| Compound | Space group | System | Functional | Result |
|---|---|---|---|---|
| Y2SiPoO4 | Pbcm | - | r2SCAN | ΔE$_f$ -3.1 eV/atom |
| wolframite InTaO4 | P2/c | (010) surface | r2SCAN | E$_{vac}$ − E$_{VBM}$ 7.3 eV |
| TaTi$_5$O$_3$ | P31m | - | r2SCAN | bulk modulus K 210 GPa |
| Ta$_7$MnGd$_8$O$_{32}$ | C2 | - | r2SCAN | modulus of rigidity (G) 68 GPa; modulus of elasticity in tension 179 GPa |